TiN(100) (clean surface), reaction thiophene → C4H4S* (with its ring open), 1.16 nm² cell
functional: RPBE//r2SCAN+rVV10
remark: not checked against measurements
ΔE_rxn (separated reactants → adsorbed products): 0.69 eV

α-quartz SiO2(0001) with 9.7 geminal silanols per nm², etch step (*O)SiF3 + HCl(g) + H2O(g) → *OH + H2O(g) + SiClF3(g) (HCl breaking the last Si-O back bond, with H2O as the proton's relay; once the site has reacted with 1 HF), 1.44 nm² cell
functional: HSE06-D3(BJ)//r2SCAN+rVV10 with a ωB97M-V cluster correction
remark: not checked against measurements
ΣE(isolated products) − ΣE(isolated reactants): 0.77 eV
reaction energy ΔEr (free reactants to adsorbed products, desorption excluded): -0.53 eV

the reaction CH3CH(O)CH2NCH* → CH3CH(O)CH2NC* + H* on Ni-terminated δ-Ni2Si(100) (axes b < a < c)
functional: optB88-vdW//rev-vdW-DF2
remark: not checked against measurements
ΔE of reaction with adsorbates at infinite separation: 0.34 eV

the reaction CH3NH* → CH3* + NH* on Rh(111)
functional: RPBE//rev-vdW-DF2
remark: not checked against measurements
ΔE of reaction with adsorbates at infinite separation: -0.01 eV

elementary step NH3* + I* → NH2* + HI* on TiSi(210) with Si termination (b < c < a setting)
functional: rev-vdW-DF2
remark: not checked against measurements
ΔE of reaction with adsorbates at infinite separation: 1.39 eV

borosilicate glass with a 4:15 molar ratio of boron to silicon (model composition Si30B8O72), reaction B-O + H2O → B-OH + H-O of one molecule with one B-O bond, at one 1.37 Å bond picked as typical, with the attacked B bonded to 3 O, and the leaving O to 1 B and 1 Si at an angle of 130° to the bond
functional: rev-vdW-DF2 on r2SCAN+rVV10 geometries
remark: the same calculation in r2SCAN+rVV10 missed its lab check on reaction energies; the glass is a bond-switching model
ΔrE relative to the infinitely separated molecule and glass, negative if exoergic: -0.31 eV

MoNF2* dissociation to MoNF* and F* on the Mo/N termination of β-Mo2N(001)
functional: r2SCAN+rVV10//rev-vdW-DF2
remark: this method puts whole depositions too far uphill
ΔE of reaction with adsorbates at infinite separation: 0.03 eV

bare W(110) slab, reaction Mo(CO)6 → Mo(CO)5* + CO* at a full inhibitor layer of butyl(dimethylamino)dimethylsilane (bound by SiMe2(nBu)(NMe2) → SiC8H20N* + ½ H2; 2.0 per nm²), less one molecule per cell,, 1.48 nm² cell
functional: rev-vdW-DF2//r2SCAN+rVV10
remark: not checked against measurements
ΔE_rxn (separated reactants → adsorbed products): -4.91 eV

*CH3CO + *O → *CH2CO + *OH on Ni(111)
functional: r2SCAN+rVV10//rev-vdW-DF2
remark: not checked against measurements
ΔE of reaction with adsorbates at infinite separation: 0.12 eV

hydrogen-covered silicon (001)-2×1 surface with its in-plane lattice parameter changed by −1.5%, reaction Ge (second layer) + Si (top layer) → Ge (top layer) + Si (second layer) (direct exchange between the top two layers; the two bonded atoms swap places directly, with no adatom or vacancy to help), 2.29 nm² cell
functional: HSE06-D3(BJ)//r2SCAN+rVV10
remark: not checked against measurements
reaction energy, E(products) − E(reactants): 0.09 eV

bare Ru(0001), reaction HfCp(NMe2)3 → C11H22HfN3* + H* (by C-H scission; HfCp(NMe2)3 = (cyclopentadienyl)tris(dimethylamido)hafnium) at a full inhibitor layer of isopropanol (bound by iPrOH → C3H7O* + ½ H2; 3.8 per nm²), less one molecule per cell,, 1.57 nm² cell
functional: optB88-vdW//r2SCAN+rVV10
remark: not checked against measurements; the inhibitors move aside, over an unknown barrier
ΔE_rxn (separated reactants → adsorbed products): -1.36 eV

dissociation of adsorbed Al(N(CH3)2)3Cl into adsorbed Al(N(CH3)2)3 and Cl on Al-terminated RuAl(100)
functional: RPBE//rev-vdW-DF2
remark: this method puts whole depositions too far uphill
ΔE of reaction with adsorbates at infinite separation: -0.22 eV